Simulation summary

Compound; Symmetry; Functional; Result; observed
TiNaKF6; P4/nmm, #129; DFT-r2SCAN; magnetic moment 0.00 μ_B/atom; -
CsZn4Sb3; P4/mmm; r²SCAN+rVV10; magnetic moment 0.00 μ_B/atom; -
InPt4Ce; F-43m, #216; DFT-r2SCAN; "density ρ 15.53 g/cm3; E_coh per atom 5.72 eV atom⁻¹"; -
BaIn2Bi2; P63/mmc; DFT-r2SCAN; "density ρ 6.83 g/cm3; formation energy ΔEcp relative to the most competing phases -22 meV per atom; E_coh per atom 2.82 eV atom⁻¹; total DOS at the Fermi energy 0.01 per eV per atom"; -
Ti2SnB; R-3m; DFT-r2SCAN; average volume per atom 15.2 Å3/atom; -
MgMnTiO4; Imma; r²SCAN+U; "largest atomic magnetic moment 4.02 μB; μ0M 0.00 T; energy of the lowest non-ferromagnetic order relative to the ferromagnetic state -10 meV per magnetic atom"; -
β-vanadium pentoxide; -; r²SCAN+rVV10; bulk modulus B 65 GPa; V2O5 (Pmmn): bulk modulus = 50 GPa
PdNaCs2Cl6; I4/mmm, #139; DFT-HSE06; theoretical Eg 1.29 eV; -
Li2HfN2; Pmma; DFT-HSE06; theoretical Eg^dir 3.24 eV; -
YLu4La3O12; Pm, #6; PBEsol, quasi-harmonic to first order; "average linear thermal expansion coefficient at 300 K (PBEsol) 8.2 10⁻⁶/K; linear thermal expansivity α averaged from 300 K to 1000 K using the PBEsol functional 9.2 10⁻⁶/K; PBEsol Grüneisen parameter γ at 300 K 1.50; PBEsol thermal pressure coefficient at 300 K 3.68 MPa/K"; -
CuPt-type AlInP2; -; r²SCANh; average volume per atom 22.9 Å3/atom; -
Cr3F7; C2/c, #15; r²SCAN+U; "density ρ 3.29 g/cm3; formation energy ΔEcp relative to the most competing phases 26 meV per atom"; -
KAs3O4Cl2; P1, #1; r²SCANh; theoretical Eg 4.68 eV; -
BaLu2S4; Pnma; DFT-HSE06; theoretical Eg 2.60 eV; -
Au3ScCl6; R-3c; DFT-HSE06; theoretical Eg^dir 2.95 eV; -
Li2CuSb; F-43m; r²SCAN+rVV10; E_form -0.47 eV atom⁻¹; -